First-principles data

HfWRuC (P6̄m2), rhenium replacing tungsten, 1 out of 8
functional: WC
near-Fermi-level density of states (DOS, window half-width ≈ 0.4 eV): 0.548 states/eV per atom

CaMgTi₂O₆ (R3), copper replacing magnesium, 1 out of 4
functional: HLE17
total spin magnetic moment of the cell: 1 Bohr magnetons
largest on-site spin moment: 0.541 Bohr magnetons

ScAlTa₂O₈ (Cmmm), (100) surface plane, film thickness 9.7 Å
functional: hybrid DFT (HSE06)
surface energy γ: 2.4 J/m2

ordered In₀.₂₅Ga₀.₇₅Te (P6₃mc), tin replacing gallium (site 1 of 3), 1 out of 18
functional: vdW-DF3-opt1
computed energy of the lowest unoccupied state relative to the highest occupied state: 0.000 eV

IrGe₄ (P3₁21), zirconium replacing iridium, 1 out of 6
functional: DFT (PBEsol)
near-Fermi-level density of states (DOS, window half-width ≈ 0.4 eV): 0.335 states/eV per atom

HfPt₂S₂Se₄ (C2/m), nanosheet, layer count 2
functional: r²SCAN+D3(BJ)
cleaving energy: 0.4 J/m2

Cd₃Zn₂SSe₄ (Cm), neutral zinc interstitial, 30-atom cell, chemical potentials of the pure elements
functional: hybrid DFT (HSE06)
remark: doubtful: it includes the strain energy of another functional's geometry
formation enthalpy: 2.5 eV

Na₄CdHgSn₂Se₈ (P4̄2m)
functional: DFT (r2SCAN)
CBM effective mass: 0.23 mₑ